Sn6CuAu5 (space group C2/m, monoclinic)
functional: MACE-MPA-0 (machine-learned potential)
bulk modulus B: 73 GPa

rutile-type WO2, (100) surface plane, thickness t = 5.0 Å
functional: r²SCAN
average DOS within approximately ±0.2 eV of the Fermi level: 0.487 states/eV per atom

C54 TiSi2 (space group Fddd, orthorhombic), neutral missing Si atom, 36 atoms per supercell
functional: GGA-PBEsol
average DOS within approximately ±0.4 eV of the Fermi level: 0.447 states/eV per atom

gray tin (Sn), (110) surface plane, hydrogen-terminated film, 6.9 Å thick
functional: GGA-PBE
CBM depth below vacuum: 3.77 eV